{"formula": "MgLa2Y", "sg": "C2/m", "case": "neutral La vacancy (13-fold site), 32-atom cell", "xc": "PBEsol", "mean density of states in a window of roughly ±0.4 eV centred on EF [states/eV per atom]": 1.250}
{"formula": "IrNi3Ge2", "sg": "Pmc2_1", "case": "neutral vacant nickel site (Va_Ni) (4-fold site), calculated in a cell of 24 atoms", "xc": "HLE17", "mean density of states in a window of roughly ±0.4 eV centred on EF [states/eV per atom]": 0.391}
{"formula": "rock-salt HfC", "sg": "Fm-3m", "xc": "vdW-DF3-opt1", "mean density of states in a window of roughly ±0.4 eV centred on EF [states/eV per atom]": 0.141}
{"formula": "Sc2Ir", "sg": "Fd-3m", "case": "Hf substituting for Sc (6-fold site), 1 in 16", "xc": "HISS", "mean density of states in a window of roughly ±0.4 eV centred on EF [states/eV per atom]": 0.658}
{"formula": "NiAs-type TiS", "case": "substitutional nitrogen on the sulfur site (N_S), on 1 of 18 sublattice sites", "xc": "HSE06", "mean density of states in a window of roughly ±0.4 eV centred on EF [states/eV per atom]": 0.364}
{"formula": "TaWMo3", "sg": "I4mm", "case": "Nb substituting for W, 1 in 5", "xc": "r2SCAN", "mean density of states in a window of roughly ±0.4 eV centred on EF [states/eV per atom]": 0.405}
{"formula": "NiAs-type TiSe", "xc": "N12-SX", "mean density of states in a window of roughly ±0.4 eV centred on EF [states/eV per atom]": 0.416}
{"formula": "La5Ga2Sn", "sg": "I4/mcm", "case": "neutral tin-on-gallium antisite defect (Sn_Ga), calculated in a cell of 32 atoms", "xc": "PBEsol", "mean density of states in a window of roughly ±0.4 eV centred on EF [states/eV per atom]": 1.126}
{"formula": "Pd2PtAl", "sg": "P4/mmm", "xc": "r2SCAN+rVV10", "mean density of states in a window of roughly ±0.4 eV centred on EF [states/eV per atom]": 0.700}
{"formula": "Sr3Ta4O12", "sg": "Im-3", "case": "neutral N interstitial, 38-atom cell", "xc": "PBEsol", "mean density of states in a window of roughly ±0.4 eV centred on EF [states/eV per atom]": 0.091}
{"formula": "Ba2Pd5B4", "sg": "C2/m", "case": "substitutional sulfur on the boron site (S_B) (9-fold site), on 1 of 12 sublattice sites", "xc": "r2SCAN", "mean density of states in a window of roughly ±0.4 eV centred on EF [states/eV per atom]": 0.274}
{"formula": "rhombohedral Y2Co17", "case": "neutral vacant yttrium site (Va_Y), calculated in a cell of 38 atoms", "xc": "r2SCAN", "mean density of states in a window of roughly ±0.4 eV centred on EF [states/eV per atom]": 0.882, "degree of spin polarisation around EF [%]": -67.49, "total spin magnetic moment of the cell [μB]": 59.21, "largest atomic spin magnetic moment [μB]": 2.030}
{"formula": "HfTaSnSe6", "sg": "Cm", "xc": "HSE06+D3(BJ)", "mean density of states in a window of roughly ±0.4 eV centred on EF [states/eV per atom]": 0.203}
{"formula": "Ag2Sn", "sg": "P-62m", "case": "Zn substituting for Ag (13-fold site), 1 in 18", "xc": "r2SCAN", "mean density of states in a window of roughly ±0.4 eV centred on EF [states/eV per atom]": 0.301}
{"formula": "Zr4NiGa", "sg": "I422", "case": "neutral Ga-on-Ni antisite, 24-atom cell", "xc": "PBEsol", "mean density of states in a window of roughly ±0.4 eV centred on EF [states/eV per atom]": 1.107}
{"formula": "V2Co3NiSi6", "sg": "R3m", "case": "neutral vacant cobalt site (Va_Co) (site 3 of 3), calculated in a cell of 36 atoms", "xc": "HSE06", "mean density of states in a window of roughly ±0.4 eV centred on EF [states/eV per atom]": 0.265}
{"formula": "NiPd2Sn4", "sg": "P1", "xc": "MS-PBEl", "mean density of states in a window of roughly ±0.4 eV centred on EF [states/eV per atom]": 0.402}
{"formula": "tetragonal YSi2", "xc": "rev-vdW-DF2", "mean density of states in a window of roughly ±0.4 eV centred on EF [states/eV per atom]": 0.407}
{"formula": "Ti5Pd", "sg": "Cmmm", "xc": "PBEsol", "mean density of states in a window of roughly ±0.4 eV centred on EF [states/eV per atom]": 1.441, "G_VRH [GPa]": 34.90, "Young's modulus E in the Hill approximation [GPa]": 96.26, "Poisson's ratio (Voigt–Reuss–Hill average)": 0.379}
{"formula": "Sr2Pt3AgGe4", "sg": "C222", "case": "In substituting for Ge (site 3 of 3), 1 in 12", "xc": "r2SCAN", "mean density of states in a window of roughly ±0.4 eV centred on EF [states/eV per atom]": 0.419}
{"formula": "D022 TiAl3", "sg": "I4/mmm", "xc": "HSE06", "mean density of states in a window of roughly ±0.4 eV centred on EF [states/eV per atom]": 0.350}
{"formula": "SrFe2ZrO6", "sg": "Pmn2_1", "xc": "PBEsol", "remark": "not the ground state", "mean density of states in a window of roughly ±0.4 eV centred on EF [states/eV per atom]": 0.583, "degree of spin polarisation around EF [%]": -60.52, "largest atomic spin magnetic moment [μB]": 2.579}
{"formula": "D022 NbAl3", "xc": "LDA", "mean density of states in a window of roughly ±0.4 eV centred on EF [states/eV per atom]": 0.184}
{"formula": "Pt3Cu2In", "sg": "Cmmm", "xc": "rev-vdW-DF2", "mean density of states in a window of roughly ±0.4 eV centred on EF [states/eV per atom]": 0.411}
{"formula": "Sc3Co2Al4", "sg": "P-6", "xc": "SOGGA", "mean density of states in a window of roughly ±0.4 eV centred on EF [states/eV per atom]": 0.605, "degree of spin polarisation around EF [%]": -7.75, "largest atomic spin magnetic moment [μB]": 0.489}
{"formula": "Ba2RhPdGa", "sg": "P4/nmm", "xc": "HSEsol", "mean density of states in a window of roughly ±0.4 eV centred on EF [states/eV per atom]": 0.359}
{"formula": "TiWCoNi", "sg": "Pmmm", "xc": "optPBE-vdW", "mean density of states in a window of roughly ±0.4 eV centred on EF [states/eV per atom]": 1.068}
{"formula": "IrGa2", "sg": "P-62m", "xc": "vdW-DF-cx", "mean density of states in a window of roughly ±0.4 eV centred on EF [states/eV per atom]": 0.319}
{"formula": "La3W2N6", "sg": "I4/mmm", "case": "neutral interstitial lanthanum (La_i), calculated in a cell of 33 atoms", "xc": "PBEsol", "mean density of states in a window of roughly ±0.4 eV centred on EF [states/eV per atom]": 0.337}
{"formula": "TiSn2S2Se4", "sg": "Cm", "case": "substitutional phosphorus on the selenium site (P_Se) (site 1 of 4), on 1 of 12 sublattice sites", "xc": "rVV10", "mean density of states in a window of roughly ±0.4 eV centred on EF [states/eV per atom]": 0.436}
{"formula": "CoZnSb", "sg": "F-43m", "case": "substitutional phosphorus on the antimony site (P_Sb), on 1 of 8 sublattice sites", "xc": "PBEsol", "mean density of states in a window of roughly ±0.4 eV centred on EF [states/eV per atom]": 0.714}
{"formula": "MoW2O8", "sg": "Amm2", "case": "substitutional niobium on the tungsten site (Nb_W) (7-fold site), on 1 of 6 sublattice sites", "xc": "SOGGA11", "mean density of states in a window of roughly ±0.4 eV centred on EF [states/eV per atom]": 0.222}